formula; case; theory; remark; result
the reaction CH2CO* → CH2C* + O* on Ni/Si-terminated NiSi(010) (axes b < a < c); -; rev-vdW-DF2; this method missed its lab check; "activation energy (E_a) relative to the adsorbed reactant state 1.48 eV; E_TS relative to the gas-phase reactant -1.06 eV"
formation of Co(CH2CHCH)(CO)3* and H* from Co(CH2CHCH2)(CO)3* on the Co/Si-terminated CoSi(100) slab with Cl preadsorbed at an areal density of 6.4 nm⁻²; A = 1.56 nm²; r2SCAN+rVV10//rev-vdW-DF2; "the same calculation in rev-vdW-DF2 missed its lab check on clean surfaces' barriers; the surface itself rearranges; the energy of spin polarization is rev-vdW-DF2's; the layer rearranges into a higher form than its reference, and a lower one may exist; the barrier may be too high, as the path starts above the reactants' lowest state; the slab's lower magnetic state isn't used"; activation energy (E_a) relative to the adsorbed reactant state 0.81 eV
the reaction cyclo[CH(O)CHCHCHCH]* → cyclo[CCHCH(O)CHCH]* + H* on Rh(100); -; r2SCAN+rVV10//rev-vdW-DF2; the same calculation in rev-vdW-DF2 missed its lab check; activation energy (E_a) relative to the adsorbed reactant state 0.90 eV
decomposition of SiCl3OH* into SiCl2OH* and Cl* over the Mo/Si-terminated (110) facet of MoSi2 in its tetragonal phase; -; r2SCAN+rVV10//rev-vdW-DF2; the same calculation in rev-vdW-DF2 missed its lab check; "activation energy (E_a) relative to the adsorbed reactant state 0.01 eV; E_TS relative to the gas-phase reactant -1.57 eV"
the reaction Ti(C6H6)2(NH3)* → Ti(C6H6)(NH3)* + C6H6* on N/Ti-terminated TiN(100); -; rev-vdW-DF2; "this method missed its lab check; the path may rise further; only an estimate, as no saddle converged"; activation energy (E_a) relative to the adsorbed reactant state 0.97 eV
the reaction CH3CH2OH* → CH3CHOH* + H* on Mo(110) precovered with 8.9 Cl per nm²; 1.12 nm² cell; r2SCAN+rVV10//rev-vdW-DF2; "the same calculation in rev-vdW-DF2 missed its lab check on clean surfaces' barriers; the layer rearranges into a higher form than its reference, and a lower one may exist; only an estimate, as no saddle converged"; "activation energy (E_a) relative to the adsorbed reactant state 1.50 eV; E_TS relative to the gas-phase reactant 1.19 eV"
Al(CH3)3* ⟶ Al(CH3)2* + CH3* on Al/Sc-terminated Al3Sc(111) with an Br areal density of 7.7 atoms per nm²; A = 1.16 nm²; r2SCAN+rVV10//rev-vdW-DF2; the same calculation in rev-vdW-DF2 missed its lab check on clean surfaces' barriers; "activation energy (E_a) relative to the adsorbed reactant state 1.59 eV; E_TS relative to the gas-phase reactant 1.09 eV"
Ir(CH2CHCH2)(CO)3* → Ir(CH2CCH2)(CO)3* + H* on Ir(111) precovered with 5.6 NH/nm²; A = 1.61 nm²; RPBE//rev-vdW-DF2; "a bond is so stretched that an adsorbate may be little more than its pieces; a ligand is bound by another atom than usual; the layer rearranges into a higher form than its reference, and a lower one may exist; an adsorbed state may be short-lived; the layer has a lower arrangement that the search missed; the search may have missed a lower arrangement of the layer"; activation energy (E_a) relative to the adsorbed reactant state 0.49 eV
dissociation of adsorbed CH3CH(CH3)O into adsorbed CH3CH(CH2)O and H on Si/Ti-terminated C54 TiSi2(131) (a < b < c setting); -; rev-vdW-DF2; this method missed its lab check; activation energy (E_a) relative to the adsorbed reactant state 1.33 eV
elementary step CH3O* → CH3* + O* at the Hf/N-terminated (100) surface of HfN; -; optB88-vdW//rev-vdW-DF2; the same calculation in rev-vdW-DF2 missed its lab check; activation energy (E_a) relative to the adsorbed reactant state 1.93 eV
reaction Si2H6* → SiH3SiH2* + H* on Ni-terminated δ-Ni2Si(100) (axes b < a < c) precovered with 13.4 Si per nm²; A = 1.05 nm²; optB88-vdW//rev-vdW-DF2; "the same calculation in rev-vdW-DF2 missed its lab check on clean surfaces' barriers; the surface itself rearranges"; "activation energy (E_a) relative to the adsorbed reactant state 0.63 eV; reverse activation barrier from the separately adsorbed products 1.90 eV; E_TS relative to the gas-phase reactant 0.10 eV"
CHCCHCHCO(ads) → CHCHCCH(ads) + CO(ads) on Pt(111); -; RPBE//rev-vdW-DF2; -; activation energy (E_a) relative to the adsorbed reactant state 0.63 eV
reaction Al(Me-amd)Cl2* → AlCl2* + Me-amd* on Al/Cu-terminated θ-CuAl2(101); Me-amd: N,N'-dimethylacetamidinate; optB88-vdW//rev-vdW-DF2; "the same calculation in rev-vdW-DF2 missed its lab check; the top lies below the separated reactants or products"; "activation energy (E_a) relative to the adsorbed reactant state 0.29 eV; E_TS relative to the gas-phase reactant -1.33 eV"
reaction Co(acac)3* → Co(CH3C(O)CC(CH3)O)(acac)2* + H* on Co/Si-terminated CoSi2(110); acac: acetylacetonate; optB88-vdW//rev-vdW-DF2; the same calculation in rev-vdW-DF2 missed its lab check; "activation energy (E_a) relative to the adsorbed reactant state 0.81 eV; E_TS relative to the gas-phase reactant -1.20 eV"
decomposition of Si3H8* to SiH3SiH2* + SiH3* on Si-covered Ru/Si-terminated RuSi(110) (CsCl structure type) at 14.4 Si/nm²; A = 0.97 nm²; optB88-vdW//rev-vdW-DF2; the same calculation in rev-vdW-DF2 missed its lab check on clean surfaces' barriers; "activation energy (E_a) relative to the adsorbed reactant state 1.20 eV; E_TS relative to the gas-phase reactant 0.56 eV"
decomposition of the NH adsorbate to H and N adatoms on aluminum-terminated NiAl(100); -; r2SCAN+rVV10//rev-vdW-DF2; the same calculation in rev-vdW-DF2 missed its lab check; activation energy (E_a) relative to the adsorbed reactant state 1.67 eV
C2H4* → CH2CH* + H* on the Al-terminated Ni2Al3(10-11) surface; -; RPBE//rev-vdW-DF2; -; "activation energy (E_a) relative to the adsorbed reactant state 1.43 eV; E_TS relative to the gas-phase reactant 0.26 eV"
the reaction Ru(acac)3* → Ru(CH3C(O)CC(CH3)O)(acac)2* + H* on Al-terminated RuAl(100) precovered with 4.3 C2H5 per nm²; 1.61 nm² cell, acac: acetylacetonate; r2SCAN+rVV10//rev-vdW-DF2; the same calculation in rev-vdW-DF2 missed its lab check on clean surfaces' barriers; "activation energy (E_a) relative to the adsorbed reactant state 2.41 eV; E_TS relative to the gas-phase reactant 1.43 eV; ΔE_TS relative to the clean surface (gas-phase reference for both) 2.53 eV"
the reaction SiH3CH3* → SiH2CH3* + H* on Si-terminated NbSi2(10-12) precovered with 7.8 CH3 per nm²; 1.53 nm² cell; RPBE//rev-vdW-DF2; "the surface itself rearranges; the barrier may be far too high, as the path may not begin at the reactant's lowest pose; the layer rearranges into a higher form than its reference, and a lower one may exist; may include a further rebuilding of the surface; the reactant is unbound in this method, so this means little"; activation energy (E_a) relative to the adsorbed reactant state 1.16 eV
formation of CH2OH* and H* from CH3OH* on the Ru(0001) slab with Cp preadsorbed at a surface density of 1.3 nm⁻²; A = 1.59 nm²; rev-vdW-DF2; this method missed its lab check on clean surfaces' barriers; "activation energy (E_a) relative to the adsorbed reactant state 0.69 eV; reverse activation barrier from the separately adsorbed products 0.96 eV"
dissociation of adsorbed SiH2I2 into adsorbed SiHI2 and adsorbed H on the Si-terminated (011) surface of PtSi (b < a < c setting) precovered with 15.8 Si per nm²; A = 1.58 nm²; rev-vdW-DF2; "this method missed its lab check on clean surfaces' barriers; the search may have missed a lower arrangement of the layer"; "activation energy (E_a) relative to the adsorbed reactant state 0.48 eV; E_TS relative to the gas-phase reactant -0.15 eV"
SiBr2N(CH3)2* → N(CH3)2* + SiBr2* on the Sc/Si-terminated ScSi(010) surface (lattice parameters c < a < b); -; optB88-vdW//rev-vdW-DF2; "the same calculation in rev-vdW-DF2 missed its lab check; only an estimate, as no saddle converged; further bonds break past the saddle"; activation energy (E_a) relative to the adsorbed reactant state 0.61 eV
loss of CH3C(CH2)CH3 from adsorbed Zr(CH3C(CH2)CH3)Br3, giving ZrBr3* + CH3C(CH2)CH3* on Al-terminated D023-ZrAl3(110); -; r2SCAN+rVV10//rev-vdW-DF2; "the same calculation in rev-vdW-DF2 missed its lab check; close to its periodic image, so may depend on the cell's size"; activation energy (E_a) relative to the adsorbed reactant state 1.23 eV
decomposition of Ni(CH2CHCH2)2* to Ni(CH2CHCH2)(CH2CCH2)* + H* over silicon-terminated NiSi2(111) with preadsorbed chlorine (7.8 atoms/nm²); A = 1.15 nm²; optB88-vdW//rev-vdW-DF2; "the same calculation in rev-vdW-DF2 missed its lab check on clean surfaces' barriers; it may split as it lands; the surface itself rearranges; the layer rearranges into a higher form than its reference, and a lower one may exist"; activation energy (E_a) relative to the adsorbed reactant state 2.58 eV